Computed values

1. hydroxylated α-cristobalite SiO2(101) (single silanols, 4.9 OH/nm²), C atom (in C8H21HfO4; bonded to 3 H and C; C-C 1.51 Å; one of 2 alike) of reacted Hf(OEt)4 (turned into C8H21HfO4 (with H from the slab, on O)), coverage 0.61 per nm²: PBEsol ΔSCF on r2SCAN+rVV10 geometries (remark: not checked against measurements; other products may be lower) core-level C 1s binding-energy shift (relative to C bonded to 3 H and C in gaseous Hf(OEt)4) -0.07 eV
2. dimerized Si(100) (2×1) with a monolayer of H, one on each dimer atom, C atom (in C4H9O; bonded to 3 H and C) of reacted butanal (turned into C4H9O (with H from the slab, on Si)), coverage 0.85 per nm²: PBEsol ΔSCF on r2SCAN+rVV10 geometries (remark: not checked against measurements; other products may be lower) core-level C 1s binding-energy shift (relative to C bonded to 3 H and C in gaseous butanal) -1.36 eV
3. hydroxyl-covered monoclinic HfO2(-111) with OH densities of 2.3 nm⁻² (terminal) and 2.3 nm⁻² (bridging), C atom (in C6H17HfN2O; bonded to 3 H and C; one of 2 alike) of the adsorbed product of the step O-Hf(NEtMe)3* + H2O → O-Hf(NEtMe)2(OH)* + HNEtMe (earlier: Hf(NEtMe)4 binds at O-H and loses NEtMe as HNEtMe), coverage 0.76 per nm²: r2SCAN ΔSCF on r2SCAN+rVV10 geometries (remark: not checked against measurements; the product may have lower forms) core-level C 1s binding-energy shift (relative to C bonded to 3 H and C in gaseous Hf(NEtMe)4) -0.10 eV, initial-state part of the C 1s shift (relative to C bonded to 3 H and C in gaseous Hf(NEtMe)4) 0.55 eV, final-state (screening) part of the C 1s shift (relative to C bonded to 3 H and C in gaseous Hf(NEtMe)4) -0.65 eV
4. bare Mo(110), C atom (in C12H11Mo; bonded to H and 2 C, and to 2 Mo of the surface) of reacted Mo(C6H6)2 (split into C12H11Mo (on Mo) and H (on Mo)), coverage 0.89 per nm²: PBEsol ΔSCF on r2SCAN+rVV10 geometries (remark: not checked against measurements; other products may be lower) core-level C 1s binding-energy shift (relative to C bonded to H, 2 C and Mo in gaseous Mo(C6H6)2, after adding the adsorbate-free surface's work function) -0.76 eV
5. clean Ru(0001), C atom (in CH3S; bonded to 3 H and S) of reacted MeSH (split into CH3S (on Ru) and H (on Ru)), coverage 0.99 per nm²: r2SCAN ΔSCF on r2SCAN+rVV10 geometries (remark: not checked against measurements; other products may be lower) core-level C 1s binding-energy shift (relative to C bonded to 3 H and S in gaseous MeSH, after adding the adsorbate-free surface's work function) -1.68 eV, initial-state part of the C 1s shift (relative to C bonded to 3 H and S in gaseous MeSH, after adding the adsorbate-free surface's work function) 1.29 eV, final-state (screening) part of the C 1s shift (relative to C bonded to 3 H and S in gaseous MeSH, after adding the adsorbate-free surface's work function) -2.97 eV
6. Al2O3 (amorphous, 7.2 surface OH per nm²), C atom (in C12H31N4W; bonded to 3 H and C; one of 6 alike) of reacted W(NtBu)2(NMe2)2 (turned into C12H31N4W (with H from the slab, on O)), coverage 0.45 per nm²: r2SCAN ΔSCF on r2SCAN+rVV10 geometries (remark: not checked against measurements; one small patch, and a learned potential made the glass; the surface is metastable, as it has a lower form; other products may be lower) core-level C 1s binding-energy shift (relative to C bonded to 3 H and C in gaseous W(NtBu)2(NMe2)2) 0.38 eV, initial-state part of the C 1s shift (relative to C bonded to 3 H and C in gaseous W(NtBu)2(NMe2)2) 0.82 eV, final-state (screening) part of the C 1s shift (relative to C bonded to 3 H and C in gaseous W(NtBu)2(NMe2)2) -0.44 eV
7. bare RuAl (110) substrate, C atom (bonded to O and Co, and to 2 Ru and Al of the surface; one of 2 alike) of intact adsorbed CoCp(CO)2, coverage 1.00 per nm²: PBEsol ΔSCF on r2SCAN+rVV10 geometries (remark: not checked against measurements) core-level C 1s binding-energy shift (relative to C bonded to O and Co in gaseous CoCp(CO)2, after adding the adsorbate-free surface's work function) -2.50 eV
8. bare, distorted (100) surface of cubic TaN, C atom (in C3H9Si; bonded to 3 H and Si; one of 3 alike) of reacted SiHMe3 (split into C3H9Si (on N) and H (on Ta)), coverage 0.65 per nm²: r2SCAN ΔSCF on r2SCAN+rVV10 geometries (remark: not checked against measurements; the thin slab distorts; the surface is metastable, as it has a lower form; the slab is probably too thin, so it may be 0.4 eV off; other products may be lower) core-level C 1s binding-energy shift (relative to C bonded to 3 H and Si in gaseous SiHMe3, after adding the adsorbate-free surface's work function) -1.56 eV, initial-state part of the C 1s shift (relative to C bonded to 3 H and Si in gaseous SiHMe3, after adding the adsorbate-free surface's work function) 0.45 eV, final-state (screening) part of the C 1s shift (relative to C bonded to 3 H and Si in gaseous SiHMe3, after adding the adsorbate-free surface's work function) -2.01 eV
9. 4H-SiC (P63mc), C-site N, 4H polytype, charge +1, on the C site with 4 Si at 1.88 to 1.90 Å, atom: C with 4 Si at 1.86 to 1.91 Å, 3.1 Å from the defect: PBEsol ΔSCF on r2SCAN geometries (remark: such values missed their lab check) core-level C 1s binding-energy shift (relative to the same site in the perfect crystal) 0.49 eV, core-level C 1s binding-energy shift (relative to the mean over C's sites in the perfect crystal) 0.52 eV
10. Ir(111), with a quarter layer of O in fcc hollows (2×2), C atom (bonded to 3 H and N; C-N 1.40 Å; one of 2 alike) of intact adsorbed SiMe2(NMe2)2, coverage 0.98 per nm²: PBEsol ΔSCF on r2SCAN+rVV10 geometries (remark: not checked against measurements) core-level C 1s binding-energy shift (relative to C bonded to 3 H and N in gaseous SiMe2(NMe2)2, after adding the adsorbate-free surface's work function) -0.50 eV
11. clean Si-Co-Si trilayer-terminated CoSi2(111), C atom (bonded to 3 C and Pt) of intact adsorbed Pt(MeCp)Me3, coverage 0.91 per nm²: r2SCAN ΔSCF on r2SCAN+rVV10 geometries (remark: not checked against measurements) core-level C 1s binding-energy shift (relative to C bonded to 3 C and Pt in gaseous Pt(MeCp)Me3, after adding the adsorbate-free surface's work function) -0.16 eV, initial-state part of the C 1s shift (relative to C bonded to 3 C and Pt in gaseous Pt(MeCp)Me3, after adding the adsorbate-free surface's work function) 1.70 eV, final-state (screening) part of the C 1s shift (relative to C bonded to 3 C and Pt in gaseous Pt(MeCp)Me3, after adding the adsorbate-free surface's work function) -1.86 eV
12. bare monoclinic-phase ZrO2 (-111) substrate, C atom (in C6H18N3Zr; bonded to 3 H and N; C-N 1.46 Å) of reacted Zr(NMe2)4 (split into C6H18N3Zr (on O and Zr) and C2H6N (on Zr)), coverage 0.75 per nm²: HSE06 ΔSCF on r2SCAN+rVV10 geometries (remark: not checked against measurements; other products may be lower) core-level C 1s binding-energy shift (relative to C bonded to 3 H and N in gaseous Zr(NMe2)4) -0.86 eV